With optB86b-vdW+U, we obtain for ordered AgIn0.5Al0.5S0.5Se1.5 in P1 a harmonic mean of the directional hole effective masses of 0.310 m_e.

Calculations on PAt3 in R-3 with TASK yield a harmonic mean of the directional hole effective masses of 0.822 m_e.

Calculations on NaLaCu2I6 in R-3 with HSE (remark: doubtful) yield a harmonic mean of the directional hole effective masses of 0.860 m_e.

Calculations on HgZn3S4 in P3m1 with LDA yield a harmonic mean of the directional hole effective masses of 0.350 m_e.

Calculations on ordered MgHf0.5Zr0.5N2 in P2/m (-2% biaxial strain parallel to (001)) with rev-vdW-DF2 yield a harmonic mean of the directional hole effective masses of 0.499 m_e.

Calculations on KCsNH5 in Cm with r²SCAN (remark: doubtful) yield a harmonic mean of the directional hole effective masses of 7.259 m_e.

With GGA-PBEsol, we obtain for VGaBa2O6 in Fm-3m (remark: doubtful) a harmonic mean of the directional hole effective masses of 1.330 m_e.

Calculations on CCl4 (carbon tetrachloride) in I-42m with LDA yield a harmonic mean of the directional hole effective masses of 1.488 m_e.

Calculations on GaSiGe2C3N in Pm with r²SCAN yield a harmonic mean of the directional hole effective masses of 0.545 m_e.

With rVV10, we obtain for C10H6Se2 in P-1 (pressurized to 1 GPa) a harmonic mean of the directional hole effective masses of 1.636 m_e.

Calculations on AsFCl2 in Cm (at 1 GPa) with optB88-vdW yield a harmonic mean of the directional hole effective masses of 1.522 m_e.

Calculations on cubic potassium hexachlorostannate with SCAN (remark: doubtful) yield a harmonic mean of the directional hole effective masses of 1.439 m_e.

With HSE, we obtain for CuLi3Cl6 in R3 a harmonic mean of the directional hole effective masses of 1.112 m_e and a maximum site-projected spin moment of 0.803 μB.

Calculations on ordered In0.3Ga0.1Al0.6As0.6Sb0.4 in C2 (ε_[100] = +2%, uniaxial) with GGA-PBEsol yield a harmonic mean of the directional hole effective masses of 0.114 m_e, an E_strain of 1.939 meV atom⁻¹ and an applied uniaxial stress (σ > 0 for tension) of 1.187 GPa.

With rVV10, we obtain for α-KrF2 in I4/mmm (at 1 GPa) (remark: doubtful) a harmonic mean of the directional hole effective masses of 2.649 m_e.

With GGA-PBEsol, we obtain for InGa2P2As in Pmm2 a harmonic mean of the directional hole effective masses of 0.130 m_e.

Calculations on LiTaPtZn in F-43m with LDA yield a harmonic mean of the directional hole effective masses of 0.279 m_e, a Voigt–Reuss–Hill shear modulus of 81.87 GPa, a Hill-averaged Young's modulus of 214.1 GPa, an elastic tensor component C11 of 235.7 GPa and an elastic tensor component C12 of 160.5 GPa.

Calculations on AlPSnS in P3m1 with r2SCAN+D3(BJ) yield a harmonic mean of the directional hole effective masses of 0.420 m_e, a Voigt–Reuss–Hill shear modulus of 21.32 GPa, a Hill-averaged Young's modulus of 52.97 GPa, an elastic tensor component C11 of 117.2 GPa and an elastic tensor component C12 of 29.60 GPa.

Calculations on C9H9ClN2O2 in P-1 (+0.8% biaxial strain parallel to (001)) with r2SCAN+D3(BJ) yield a harmonic mean of the directional hole effective masses of 2.726 m_e, an E_strain of 0.063 meV atom⁻¹ and an average of the two in-plane principal stresses (tension taken as positive) of 0.157 GPa.

With GGA-PBEsol, we obtain for Ga5C3N in P63mc a harmonic mean of the directional hole effective masses of 0.435 m_e, a Voigt–Reuss–Hill shear modulus of 100.9 GPa, a Hill-averaged Young's modulus of 247.9 GPa, an elastic tensor component C11 of 320.9 GPa and an elastic tensor component C12 of 110.5 GPa.

Calculations on LiAlSe2 (lithium aluminum selenide) in R3m with TASK (remark: doubtful) yield a harmonic mean of the directional hole effective masses of 0.848 m_e.

Calculations on WSnO5 in C2 with GGA-PBEsol yield a harmonic mean of the directional hole effective masses of 2.990 m_e.

Calculations on Al4Ga2AsP5 in P3m1 with GAM yield a harmonic mean of the directional hole effective masses of 0.377 m_e, a Voigt–Reuss–Hill shear modulus of 52.36 GPa, a Hill-averaged Young's modulus of 128.6 GPa, an elastic tensor component C11 of 157.7 GPa and an elastic tensor component C12 of 44.64 GPa.

Calculations on As2SSe2 in R-3m (-1.2% uniaxial strain along [11-20]) with vdW-DF-C09 yield a harmonic mean of the directional hole effective masses of 0.353 m_e.